Simulation summary

formula, space group, method, result
tetragonal Au1 Pt1 Sr4, "P4/mmm, #123", r²SCAN, CIE L* 90; a* value -15; b* value 19; colour coordinate C* (CIELAB) 24
triclinic P4 Pd1 Si4, "P1, #1", r²SCAN, C45 2.2 GPa; C46 -1.0 GPa; C56 -1.5 GPa
orthorhombic Ge3 La2 Mg1, "Pnma, #62", r²SCAN, Ge 4p orbital occupancy per atom 3.1; Ge 4p-band center vs. EF (occupied states) -2.22 eV
RbIn2AcCl6, R3, r²SCAN+rVV10, Ac 5f orbital occupancy per atom 0.4; centre of gravity of the occupied Ac 5f states with respect to the top of the valence band -2.51 eV; Cl 3p orbital occupancy per atom 5.5; centre of gravity of the occupied Cl 3p states with respect to the top of the valence band -2.49 eV
LaRhPdAu, Pmmm, r²SCAN, V/N 18.8 Å³/atom
tetragonal Fe1 Pd15 Sn4, "P4/mmm, #123", r²SCAN, net spin moment 0.24 μB/atom
trigonal Ag1 Br6 In1 Na1, "P312, #149", r²SCAN+rVV10, shortest In–Br bond length 2.68 Å; shortest Ag–Br bond length 2.73 Å; shortest Na–Br bond length 2.94 Å
BaIn4Ga, Cmcm, r²SCAN, real part of the dielectric constant at a wavelength of 633 nm -17; imaginary permittivity ε″ at 633 nm 23
tetragonal Ge1 La1 Mg2, "P4/mmm, #123", r²SCAN, average imaginary part of the interband relative permittivity (800–2500 nm) 22
rhombohedral Cl9 Cs2 K1 Mn3, "R3m, #160", r²SCAN+U+rVV10, effective mass of conduction electrons within the a–b plane 4.5 m0
monoclinic Ba1 Ga1 O5 W1, "C2/c, #15", r²SCAN+U, computed Eg (direct) 1.59 eV; computed Eg^SOC 1.27 eV
tetragonal Sc1 Y2 Zn2, "P4/mbm, #127", r²SCAN, D(EF) 0.82 per eV per atom